According to HSE06 ΔSCF on r2SCAN+rVV10 geometries, a Hf atom (bonded to 4 Br, and to F of the surface) of intact adsorbed HfBr4 on β-Si3N4(0001) with 6.0 F and 6.0 NH per nm² (coverage 0.67 per nm²) (remark: not checked against measurements; less sure for a transition metal in a compound) has a hafnium 4f7/2 core-electron binding energy shift (ΔCEBE) from Hf bonded to 4 Br in gaseous HfBr$_{4}$ of -1.00 eV.

At the RPBE//r2SCAN+rVV10 level, the reaction HBr(g) → HBr(surface, split or whole) on HBr/GaN(10$\bar{1}$0) (6.1 molecules nm⁻² adsorbed on the clean surface) (0.99 nm² surface cell) (remark: not checked against measurements) shows a mean energy of reaction for building up this coverage from zero of -2.18 eV and an avg. reaction energy, initial coverage 4.1 nm⁻², final coverage as stated of -1.29 eV.

At the rev-vdW-DF2 level, H elimination from adsorbed SiH$_{2}$I$_{2}$ to adsorbed SiHI$_{2}$ on Si-terminated PtSi(011) (lattice axes b < a < c) carrying 5.1 F/nm² (surface cell area 1.58 nm²) (remark: this method missed its lab check on clean surfaces' barriers; it binds differently on the clean surface) shows a transition-state destabilisation relative to the clean surface, both energies referenced to the gas (positive = less stable) of 0.25 eV.

At the DFT (PBEsol) level, the band of the symmetric C-H stretch of CH3 bonded to Al (one mode per cell) at the reacting site after the step O-SiMe3* + AlMe2(OiPr) → O-AlMe(OiPr)* + SiMe4 (earlier: SiMe3(NMe2) binds at O-H and loses NMe2 as HNMe2) on hydroxylated (101) face of α-cristobalite SiO$_{2}$ with 4.9 OH nm⁻² present as single silanols (cell area 1.6 nm²) (remark: the product may have lower forms) shows an avg. bond length (stretching bonds) of 1.105 angstrom.